- corundum (aluminium oxide), technetium on the aluminum site (Tc_Al), μ_tot(q = +3) = 1 μB, μ_tot(q = +2) = 2 μB: DD-r2SCAN (2+/3+) CTL above the VBM 0.88 eV, (2+/3+) CTL below the CBM 9.27 eV
- argutite (germanium oxide), rhodium on the germanium site (Rh_Ge), μ_tot(q = +1) = 2 μB, μ_tot(q = 0) = 1 μB: HSE (0/1+) CTL above the VBM 0.68 eV, donor ionization energy (0/1+) 3.09 eV
- elemental silicon, indium–indium complex (In_Si–In_Si), μ_tot(q = 0) = 0 μB, μ_tot(q = -1) = 1 μB: r²SCAN (remark: this method missed its lab check) acceptor ionization energy (1-/0) 0.56 eV, (1-/0) CTL below the CBM 0.21 eV
- BiSbTe3 (#10), titanium at an interstitial site (Ti_i), ordered alloy: HSE (remark: an unsure finite-size correction; a lower state may be missing; spin-orbit coupling matters here, and is left out; less sure for a partly filled d or f shell; a charge may not be stable; this method missed its lab check) (2+/3+) CTL above the VBM 0.24 eV, (2+/3+) CTL below the CBM 0.39 eV
- stibnite antimony(III) sulfide (#62), carbon on the antimony site (C_Sb), 4c Wyckoff site, 5 S neighbors, mean distance 2.70 Å: HSE (remark: a charge may not be stable; not checked against measurements) (0/1+) CTL above the VBM 1.38 eV, donor ionization energy (0/1+) 0.46 eV, acceptor ionization energy (1-/0) 1.57 eV, (1-/0) CTL below the CBM 0.27 eV
- Ga7AlAs8 (F-43m), Au on Ga's site, an ordered alloy, on the 4a site with 4 As neighbours at a mean 2.46 Å: r2SCAN with HSE06 band edges (remark: spin-orbit coupling matters here, and is left out; less sure for a partly filled d or f shell) (2-/1-) CTL above the VBM 0.95 eV, (2-/1-) CTL below the CBM 0.54 eV
- aluminium nitride, titanium on the aluminum site (Ti_Al), μ_tot(q = 0) = 1 μB, μ_tot(q = -1) = 2 μB: DD-r2SCAN acceptor ionization energy (1-/0) 5.35 eV, (1-/0) CTL below the CBM 1.30 eV
- rhombohedral Bi2Se3 (R-3m), interstitial Ta: HSE (remark: a lower state may be missing; spin-orbit coupling matters here, and is left out; less sure for a partly filled d or f shell; an unsure finite-size correction; this method missed its lab check) (4+/5+) CTL above the VBM 0.48 eV, (4+/5+) CTL below the CBM 0.36 eV
- bromellite (beryllia), hydrogen at an interstitial site (H_i), total magnetization (μB): 0 for q = +1, 1 for q = 0, metastable minimum for q = +1: r²SCAN (remark: one charge is never the lowest (negative U); this method missed its lab check) (0/1+) CTL above the VBM 4.83 eV, donor ionization energy (0/1+) 3.72 eV
- free-standing 1T-HfSe2 monolayer with an H interstitial inside the layer: r2SCAN+rVV10 + SOC (remark: a shallow level, mostly set by the cell's size; depends on the cell's size; the same atoms are lower as another defect; such values missed their lab check) acceptor ionization energy (1-/0) 0.16 eV, (1-/0) CTL below the CBM 0.62 eV, CTL (0/-1) w.r.t. vacuum -5.55 eV
- magnesium aluminum oxide spinel (#227), phosphorus on the aluminum site (P_Al): r2SCAN with HSE06 band edges (remark: the host's gap may be too narrow) (0/2+) CTL above the VBM 4.64 eV, (0/2+) CTL below the CBM 2.54 eV
- an extra Co atom in amorphous TiSi2O6, mean over cells' lowest sites: DD-PBE0 on r2SCAN geometries (remark: not checked against measurements; a learned potential made the glass; an electronic state is unsure; charge or spin leaves the guest in some cells; this method may prefer other sites) (1-/1+) CTL above the VBM 5.78 eV
- gallium(III) nitride, sulfur–vacancy complex (S_N–Va_N), most stable geometry for each charge state: HSE (remark: its two charges lie on unlike sites or axes; not checked against measurements) (0/1+) CTL above the VBM 2.57 eV, ∂(ε(+1/0) − E_VBM)/∂P 0 meV/GPa, d(EC − ET)/dp, +1/0 level 38 meV/GPa
- rutile titania (#136), hydrogen at an interstitial site (H_i), μ_tot(q = +1) = 0 μB, μ_tot(q = 0) = 1 μB: HSE (remark: depends on the cell's size) (0/1+) CTL above the VBM 3.18 eV, donor ionization energy (0/1+) 0.24 eV
- hafnium zirconate (#7), nitrogen at an interstitial site (N_i), μ_tot(q = -1) = 0 μB, μ_tot(q = -2) = 1 μB: HISS (remark: one charge is never the lowest (negative U); this method missed its lab check) (2-/1-) CTL above the VBM 4.89 eV, (2-/1-) CTL below the CBM 1.60 eV
- ordered inverse spinel dizinc stannate (#91), strontium on the tin site (Sr_Sn): DD-RSH-CAM (remark: the host's gap may be too wide) acceptor ionization energy (1-/0) 2.45 eV, (1-/0) CTL below the CBM 2.32 eV